Calculated properties

* Y₂Bi₂O₇(001) surface (P2₁), top layer O, then Bi, O and O and, on the other side, top layer O, then Bi: DFT (r2SCAN) mean surface energy 0.70 J/m², empty surface states below conduction bottom 0.27 eV, mean tensile surface stress averaged over directions 2.3 N/m
* ScAuAl (P-62c), (11-22) surface, ending in half a plane of Au over Au and Sc and, on the other side, ending in half a plane of Au over AuAl: DFT (r2SCAN) mean surface energy 1.49 J/m², mean tensile surface stress averaged over directions 1.3 N/m
* C₄₅H₂₇EuO₆(011̄) surface (P1), top layer H, then H (out of H₂C), 2 C (out of 3 C), H, 2 C, H₂C (out of H₃C) and 2 C and, on the other side, top layer H (out of H₃C), then H, C, C (out of 3 C), H, HC (out of H₂C) and HC: r2SCAN+rVV10 mean surface energy 0.080 J/m², mean tensile surface stress averaged over directions 0.0 N/m
* Sr₂Au₃InGe₄(001) surface (P4̄m2), top layer half a plane of Ge, then Sr and, on the other side, top layer half a plane of Ge, then AuIn: DFT (r2SCAN) mean surface energy 1.05 J/m², mean tensile surface stress averaged over directions 0.1 N/m
* C15 ScIr₂(111) surface, top layer Sc, then Ir and, on the other side, top layer 3 Ir, then Sc: DFT (r2SCAN) mean surface energy 2.40 J/m², mean tensile surface stress averaged over directions 2.4 N/m
* La5Ru2Sn (I4/mcm), (101) surface, ending in La over La and Ru and, on the other side, ending in La over Ru: DFT (r2SCAN) mean surface energy 0.74 J/m², mean tensile surface stress averaged over directions 0.6 N/m
* Y₆S₅(001) surface (C2/m), top layer 2 S, then 3 Y and, on the other side, top layer 3 Y, then 3 S: DFT (r2SCAN) mean surface energy 1.20 J/m², mean tensile surface stress averaged over directions 0.5 N/m
* Ba₂Mn₃As₂O₂(001) surface (I4/mmm), top layer As, then 2 Mn and, on the other side, top layer Ba, then MnO₂: DFT (r2SCAN) mean surface energy 1.14 J/m², mean tensile surface stress averaged over directions 0.3 N/m
* Ca₄Ir₈As₇(100) surface (P2₁/m), top layer half a plane of Ca, then As: DFT (r2SCAN) mean surface energy 1.05 J/m², mean tensile surface stress averaged over directions 0.7 N/m
* Ba2SrAs4 (Fdd2), (101) surface, ending in 2 As over Sr and, on the other side, ending in As over As and 2 Ba: r2SCAN+rVV10 mean surface energy 0.72 J/m², mean tensile surface stress averaged over directions 0.6 N/m
* Mg23Al30 (R-3), (10-11) surface, ending in Al over Mg and, on the other side, ending in Mg over Mg and Mg2Al: DFT (r2SCAN) mean surface energy 0.76 J/m², mean tensile surface stress averaged over directions 1.0 N/m
* Hf₃NbC₂N₂(101̄1) surface (R3̄m), top layer Nb, then N and, on the other side, top layer N, then Hf: DFT (r2SCAN) mean surface energy 3.13 J/m², mean tensile surface stress averaged over directions -1.2 N/m
* WC-type ruthenium monoboride(101̄0) surface, top layer Ru, then B and, on the other side, top layer B, then Ru: DFT (r2SCAN) mean surface energy 2.88 J/m², mean tensile surface stress averaged over directions 1.8 N/m
* BaLaZn₂Ge₂(0001) surface (P3̄m1), top layer ZnGe, then La and, on the other side, top layer Ba, then ZnGe: DFT (r2SCAN) mean surface energy 0.87 J/m², mean tensile surface stress averaged over directions -0.2 N/m
* Mn3B4 (Immm), (011) surface, ending in Mn over B and, on the other side, ending in Mn over Mn and B: DFT (r2SCAN) mean surface energy 2.84 J/m², mean tensile surface stress averaged over directions 0.2 N/m
* CaY₂Cu₃(001) surface (P4/mmm), top layer Cu, then Y and, on the other side, top layer Ca, then Cu: DFT (r2SCAN) mean surface energy 1.10 J/m², mean tensile surface stress averaged over directions 0.2 N/m